Computed values

HSE06+SOC run on Sr2(CN2)Cl2 (C2/m), electrons finished: (S²σ/τ)_max at T = 300 K = 3.3 ×10¹⁰ W/(m K² s), (S²σ/τ)_max at T = 600 K = 13 ×10¹⁰ W/(m K² s), (S²σ/τ)_max at T = 900 K = 22 ×10¹⁰ W/(m K² s)
r2SCAN+rVV10 run on NiBSe3 (C2/m, #12), 600 K finished: phonon thermal conductivity in the a direction inside one 100 nm grain = 12 W m-1 K-1, b-axis lattice thermal conductivity of a single 100 nm grain = 11 W m-1 K-1, grain-interior phonon thermal conductivity parallel to c at 100 nm grain size = 1.8 W m-1 K-1
HSE06+SOC run on K2NiF4-type Ba2ZrS4, negative charge carriers (e⁻) finished: S at carrier concentration 1e+18 cm⁻³ and T = 900 K = -546 μV/K, S at carrier concentration 1e+19 cm⁻³ and T = 900 K = -348 μV/K, S at carrier concentration 1e+20 cm⁻³ and T = 900 K = -152 μV/K
r2SCAN+U run on Fe3B7O14 (Cc, #9), 300 K finished: phonon frequency below which 50% of the heat is carried for a grain size of 100 nm = 98 cm⁻¹, phonon frequency below which 90% of the heat is carried for a grain size of 100 nm = 298 cm⁻¹
r2SCAN+rVV10 run on ordered CdTe0.25Se0.75 (P-43m, #215) finished: heat capacity per unit mass at 300 K = 0.238 kJ/(kg K)
r²SCAN run on MAX-phase chromium aluminum carbide finished: relative change in cell parameter a (%) for a relative volume change of 1% = 0.30, Δc/c (%) per 1% ΔV/V = 0.31
r²SCAN run on HgAs2O6 (P-31m, #162), 300 K finished: lattice thermal conductivity along the a axis = 11 W m-1 K-1, κL along b = 11 W m-1 K-1, κ_lat (c axis) = 3.8 W m-1 K-1
r²SCAN run on Y2(SO4)3 (R-3c) finished: frequency of the highest phonon mode = 1273 cm⁻¹, frequency of the uppermost LO branch as q → 0 = 1273 cm⁻¹, average phonon frequency ⟨ω⟩ = 496 cm⁻¹, θD (from mean phonon frequency) = 952 K, largest frequency gap in the phonon band structure = 414 cm⁻¹, zero-point vibrational energy = 92.3 meV per atom
HSE06+SOC run on NaPd3Si2 (Imm2, #44) finished: a-axis Seebeck coefficient αa (undoped, T = 300 K) = -16 μV/K, a-axis Seebeck coefficient αa (undoped, T = 600 K) = -30 μV/K, a-axis Seebeck coefficient αa (undoped, T = 900 K) = -40 μV/K, Seebeck tensor component Sbb at 300 K without doping = -8 μV/K, Seebeck tensor component Sbb at 600 K without doping = -13 μV/K, Seebeck tensor component Sbb at 900 K without doping = -17 μV/K
r²SCAN run on WO3 (tungsten(VI) oxide) (P212121, #19) (remark: without LO-TO splitting) finished: ω_max(Γ) = 1072 cm⁻¹
r2SCAN+SOC run on K2NaInAs2 (Ibam, #72), p-type transport (remark: The undoped crystal's own electrons and holes change the coefficient by 10 μV/K or more up to 10¹⁸ per cm³ at 900 K, and the second set's often at heavier doping and lower temperature too. Those values hang on the gap, and on giving electrons and holes the same relaxation time. r2SCAN usually makes a gap too narrow. HSE06 gives these bands a gap of 1.37 eV) finished: S at carrier concentration 1e+18 cm⁻³ and T = 300 K = 557 μV/K, S at carrier concentration 1e+19 cm⁻³ and T = 300 K = 360 μV/K, S at carrier concentration 1e+20 cm⁻³ and T = 300 K = 169 μV/K, S at carrier concentration 1e+21 cm⁻³ and T = 300 K = 46 μV/K
HSE06+SOC run on LiBeAs (P4/nmm, #129) finished: S (undoped, τ ∝ 1/DOS, 900 K) = -458 μV/K
r²SCAN run on SrAl4O7 (strontium dialuminate) (C2/c, #15) finished: average linear thermal expansivity at T = 300 K = 3.5 ×10⁻⁶ K⁻¹, average linear CTE (300–1000 K) = 5.0 ×10⁻⁶ K⁻¹, fully quasi-harmonic thermal expansion coefficient at 300 K = 3.6 ×10⁻⁶ K⁻¹, Gruneisen constant at 300 K = 0.55, thermal pressure coefficient at 300 K = 1.2 MPa/K, zero-point lattice expansion ΔV/V = 0.69 % of volume
HSE06+SOC run on CsSn2Cl5 (I4/mcm, #140), p-type transport finished: S at carrier concentration 1e+18 cm⁻³ and T = 300 K = 689 μV/K, S at carrier concentration 1e+19 cm⁻³ and T = 300 K = 491 μV/K, S at carrier concentration 1e+20 cm⁻³ and T = 300 K = 294 μV/K, S at carrier concentration 1e+21 cm⁻³ and T = 300 K = 109 μV/K
r2SCAN+rVV10 run on Mn2VS6 (C2/m), at 300 K finished: percentage ratio of third-order to harmonic forces under classical thermal sampling = 18, percentage contribution of four-phonon processes to the scattering of heat-carrying phonons = 22, 100 × κC/(κP + κC) = 5
r2SCAN+SOC run on ordered Sr0.5Ca1.5Si (Pmc21, #26), p-type transport (remark: The undoped crystal's own electrons and holes change the coefficient by 10 μV/K or more up to 10¹⁸ per cm³ at 600 K and up to 10¹⁹ at 900 K, and the second set's often at heavier doping and lower temperature too. Those values, of which some even have their sign reversed, hang on the gap, and on giving electrons and holes the same relaxation time. r2SCAN usually makes a gap too narrow. HSE06 gives these bands a gap of 0.81 eV) finished: S at carrier concentration 1e+18 cm⁻³ and T = 900 K = -167 μV/K, S at carrier concentration 1e+19 cm⁻³ and T = 900 K = 362 μV/K, S at carrier concentration 1e+20 cm⁻³ and T = 900 K = 308 μV/K, S at carrier concentration 1e+21 cm⁻³ and T = 900 K = 140 μV/K
r²SCAN run on Co2AlSi2 (P-3m1, #164) finished: average Co vibrational frequency ωav = 240 cm⁻¹, average Al vibrational frequency ωav = 328 cm⁻¹, average Si vibrational frequency ωav = 309 cm⁻¹
r²SCAN run on delta-AuSn (P63/mmc) finished: electron-phonon coupling parameter λep = 0.55, proportion of the total e-ph coupling strength λ carried by the three lowest-lying branches = 53 %, superconducting Tc = 0.74 K, superconducting critical temperature Tc (anisotropic calculation) = 0.83 K, critical temperature Tc estimated with McMillan's equation = 0.85 K, critical temperature Tc estimated with the Allen–Dynes equation = 0.87 K [lab value: superconducting temperature 1.25 K (B8_1)]
r²SCAN run on BaLaCuS3 (Pnma) finished: V/N = 23.8 Å³/atom
HSE06+SOC run on W3Te2Se4 (P-6m2, #187), negative charge carriers (e⁻) finished: S at carrier concentration 1e+18 cm⁻³ and T = 600 K = -590 μV/K, S at carrier concentration 1e+19 cm⁻³ and T = 600 K = -394 μV/K, S at carrier concentration 1e+20 cm⁻³ and T = 600 K = -203 μV/K, S at carrier concentration 1e+21 cm⁻³ and T = 600 K = -75 μV/K
r2SCAN+U+rVV10 run on CrRhBr6 (C2, #5) (remark: without LO-TO splitting) finished: ω_max(Γ) = 285 cm⁻¹
r2SCAN+rVV10 run on cotunnite-type barium bromide chloride, 300 K finished: wavenumber below which vibrational modes carry 50% of the heat current = 29 cm⁻¹, wavenumber below which vibrational modes carry 90% of the heat current = 88 cm⁻¹
r²SCAN run on Cd4OS3 (Pmn21, #31) (remark: signs depend on the cell's orientation) finished: piezo constant e15 = 0.27 C/m², piezo constant e24 = 0.27 C/m², piezo constant e31 = 0.30 C/m², piezo constant e32 = 0.32 C/m², piezo constant e33 = -0.65 C/m²
r²SCAN run on In2S3 (indium(III) sulfide) (Cc, #9) finished: thermal expansion contribution to the band gap temperature coefficient at 300 K = 0.01 meV/K, implicit (lattice dilation) part of the zero-point bandgap correction = 5 meV, band gap shift at 300 K due to zero-point and thermal lattice expansion = 13 meV